When CoLaBC [Cc] is calculated with HSE (remark: doubtful: it includes the strain energy of another functional's geometry), the mixing energy relative to LaCoC2 and LaCoB2 in the Cc structure is 7.703 meV atom⁻¹.